Calculated properties

Formula	Symmetry	Method	Result	measured
hexagonal CaIr2Zn3	P6/mmm, no. 191	r2SCAN	Ca 3d partial density of states at the Fermi level per eV per Ca atom 0.25; Ir 5d partial density of states at the Fermi level per eV per Ir atom 0.85; Zn 3d partial density of states at the Fermi level per eV per Zn atom 0.016	-
trigonal TiTaInC	P-3m1, no. 164	r2SCAN	imaginary dielectric function ε2 (interband only) at 0.5 eV 51; imaginary dielectric function ε2 (interband only) at 0.75 eV 34; imaginary dielectric function ε2 (interband only) at 1 eV 32; imaginary dielectric function ε2 (interband only) at 1.25 eV 31; imaginary dielectric function ε2 (interband only) at 1.5 eV 28; imaginary dielectric function ε2 (interband only) at 2 eV 18	-
orthorhombic TiNiIrPt	Pmmm, no. 47	r2SCAN	absolute value of the nuclear quadrupole coupling constant of nickel 7.14 MHz; max. NQR freq. (Ni) 3.58 MHz	-
Ca2LaSbO6	R-3	r2SCAN	E_form -2.8 eV atom⁻¹	-
tetragonal K5NaO2Se	P4/mmm, no. 123	r2SCAN+rVV10	electron effective mass in the ab plane 0.56 m_0; electron effective mass along the c axis 0.50 m_0	-
tetragonal LaMg2In2	P4/nmm, no. 129	r2SCAN	reflectance at a wavelength of 450 nm 56 %; reflectance at a wavelength of 550 nm 57 %; reflectance at a wavelength of 633 nm 57 %; reflectance at a wavelength of 650 nm 57 %	-
rhombohedral Rb3PaNp3S8	R-3m, no. 166	r2SCAN+rVV10	average Bader charge of Rb 0.81 e; average Bader charge of Pa 2.20 e; average Bader charge of Np 1.89 e; average Bader charge of S -1.29 e	-
tetragonal Rh3Ir2Cu	P4/mmm, no. 123	r2SCAN	interband ε2 averaged over 800–2500 nm 88	-
L12 Ni3Pd	Pm-3m, no. 221	r2SCAN	reflectance at a wavelength of 450 nm 70 %; reflectance at a wavelength of 550 nm 72 %; reflectance at a wavelength of 633 nm 73 %; reflectance at a wavelength of 650 nm 73 %	-
monoclinic CsBePuS3	P2_1/m, no. 11	HSE06	computed minimum direct energy gap 2.30 eV	-
Ba2MoO4	Immm	r2SCAN+U	absolute value of the nuclear quadrupole coupling constant of molybdenum 2.26 MHz; max. NQR freq. (Mo) 0.606 MHz	-
ScNbRh6	Fm-3m	r2SCAN	CIE 1976 lightness 85; a* (CIELAB colour) 0.00; b* coordinate in CIELAB colour space 4; chroma C* 4	-
orthorhombic In8GaSn2	Immm, no. 71	r2SCAN	DOS at the Fermi level (SOC included) 0.41 per eV per atom	-
NaTi2O2(AsO4)	C2/c	r2SCAN+SOC	VB spin splitting 0.00 meV; spin-splitting parameter α of the valence band 0.00 eV Å; spin splitting ΔCB 0.00 meV; conduction-band spin-splitting constant α 0.00 eV Å	-
tetragonal YTiGe	P4/nmm, no. 129	r2SCAN	total magnetic moment per atom 0.2 μB/atom	-
hexagonal PdAs	P6_3/mmc, no. 194	r2SCAN	density of states at the Fermi energy 0.43 per eV per atom	-
tetragonal Rb2PaI2Cl4	I4/mmm, no. 139	r2SCAN+rVV10	centre of gravity of the occupied I 5p states with respect to the top of the valence band -2.93 eV; number of electrons in occupied 3p states per Cl atom 5.4; centre of gravity of the occupied Cl 3p states with respect to the top of the valence band -4.16 eV	-
orthorhombic Fe6NiGe6	Immm, no. 71	r2SCAN	ωp 1.95 eV; Fermi velocity vF (rms) 2.01 ×10⁵ m/s; product of resistivity and mean free path 28.8 ×10⁻¹⁶ Ω m²; minimum unscreened plasma frequency 1.51 eV; Drude plasma energy (maximum over directions) 2.25 eV; product of resistivity and electron mean free path along the most favourable axis 20.5 ×10⁻¹⁶ Ω m²	-
rhombohedral Ca3TeO6	R3, no. 146	r2SCAN shifted to the HSE06 gap	refractive index perpendicular to the c axis at 589 nm 1.84; refractive index at 589 nm for light polarized along c 1.82	-
tetragonal Nb6VRh	I4/mmm, no. 139	r2SCAN	average Bader charge of Nb 0.21 e; average Bader charge of V 0.32 e; average Bader charge of Rh -1.58 e	-
monoclinic HfNbAu6	C2/m, no. 12	r2SCAN	imaginary dielectric function ε2 (interband only) at 3 eV 12; imaginary dielectric function ε2 (interband only) at 5 eV 9.9	-
orthorhombic CaMnAs2	Fmm2, no. 42	r2SCAN+SOC	magnetocrystalline anisotropy constant 0.34 MJ/m³; magnetocrystalline energy 0.18 meV per magnetic atom	-
orthorhombic MoRh6Zn5	Cmmm, no. 65	r2SCAN	Mo 4d partial density of states at the Fermi level per eV per Mo atom 0.49; Rh 4d partial density of states at the Fermi level per eV per Rh atom 0.47; Zn 3d partial density of states at the Fermi level per eV per Zn atom 0.014	-
monoclinic C9H7BrCl3N3	P2_1, no. 4	r2SCAN+rVV10	electron density-of-states effective mass 4.0 m_0; CB effective density of states at 300 K 2e+20 cm^-3; gap to the next-higher conduction band 0.17 eV; valence-band hole effective mass 6.5 m_0; hole density-of-states effective mass 7.6 m_0; VB effective density of states at 300 K 5.3e+20 cm^-3	-
orthorhombic Ba4CaZr5O15	Cmmm, no. 65	r2SCAN+SOC	VB spin splitting 0.00 meV; spin-splitting parameter α of the valence band 0.00 eV Å; conduction-band split-off energy 0.080 eV; spin splitting ΔCB 0.00 meV; conduction-band spin-splitting constant α 0.00 eV Å	-
tetragonal SrAgAl6	P4/mmm, no. 123	r2SCAN	E_form -0.2 eV atom⁻¹	-
trigonal K3Pb2PaO6	P-3m1, no. 164	r2SCAN	electron effective mass in the ab plane 1.0 m_0	-
cubic CsK4Pd3F12	Im-3, no. 204	r2SCAN	saturation magnetisation μ_0M_s 0.031 T; spin polarization at the Fermi level -100 %	-
monoclinic Ca3Ga3Al	C2/m, no. 12	r2SCAN	imaginary dielectric function ε2 (interband only) at 0.5 eV 42; imaginary dielectric function ε2 (interband only) at 0.75 eV 30; imaginary dielectric function ε2 (interband only) at 1 eV 19; imaginary dielectric function ε2 (interband only) at 1.25 eV 24; imaginary dielectric function ε2 (interband only) at 1.5 eV 27; imaginary dielectric function ε2 (interband only) at 2 eV 18	-
hexagonal NaHg2O2I	P6_222, no. 180	r2SCAN shifted to the HSE06 gap	long-wavelength refractive index 2.20; ε_inf 4.82; n(589 nm) 2.31; long-wavelength birefringence 0.205; Δn(589 nm) 0.246; energy at which direct absorption first reaches 1 per micrometre 3.41 eV	-
Sc3Ti4	P63/m	r2SCAN	volume 20 Å³/atom	-
monoclinic VBr3	C2/c, no. 15	r2SCAN+U+rVV10	E_form -1.0 eV atom⁻¹	VBr3 (BiI3 type, R-3): formation enthalpy -447 kJ/mol